When the reaction C6H13S* → C6H12 + S* + H* at a full inhibitor layer of hexanethiol (bound by HexSH + OH* → C6H13S* + H2O; 4.2 per nm²) on a-HfO2 with an OH site density of 6.7 sites/nm² (A = 1.19 nm² per cell) is calculated with transition-state theory on rev-vdW-DF2//r2SCAN+rVV10 (remark: r2SCAN+rVV10 missed its lab check on layers' densities and losses; one patch of a glass that a learned potential made; with estimated vibrations), the log10 of the rate constant of the forward reaction in s⁻¹ (250 °C) is -5.8.
When the reaction C2H3O2* → C2H3O* + O* at a full inhibitor layer of acetic acid (bound by AcOH → C2H3O2* + ½ H2; 6.7 per nm²) on Cu(111) (clean surface) (A = 1.48 nm² per cell) is calculated with transition-state theory on optB88-vdW//r2SCAN+rVV10 (remark: r2SCAN+rVV10 missed its lab check on layers' densities and losses), the log10 of the rate constant of the forward reaction in s⁻¹ (250 °C) is -9.2.
When the reaction C2H5O* → C2H4 + OH* at a full inhibitor layer of ethanol (bound by EtOH → C2H5O* + ½ H2; 6.7 per nm²) on W(110) (clean surface) (A = 1.48 nm² per cell) is calculated with transition-state theory on optB88-vdW//r2SCAN+rVV10 (remark: r2SCAN+rVV10 missed its lab check on layers' densities and losses; with estimated vibrations), the log10 of the rate constant of the forward reaction in s⁻¹ (250 °C) is 4.8.